Calculated properties

Calculations on the bcc Mo Σ11 (332)[1-10] symmetric tilt grain boundary containing C (lowest-energy interstitial site, one solute atom per 0.93 nm²) with r²SCAN (remark: this method missed its lab check) yield an energy of the segregated solute minus that of the solute on an interstitial site in bulk Mo of -2.14 eV.